SrCaFe2O4 (I-42m) was studied in r2SCAN+U+rVV10, where its calculated minimum vertical gap between the valence and conduction bands equals 1.97 eV.
Within r2SCAN, GdRhIn (P-62m) is found to have a maximum atomic magnetic moment μ_max of 7.10 μB, a saturation magnetic polarisation Js of 0.00 T, a modulus of the electron spin polarization P(EF) of 0.0 % and a magnetic energy difference ΔE = E_other − EFM (lowest-energy other order) of -3 meV per magnetic atom.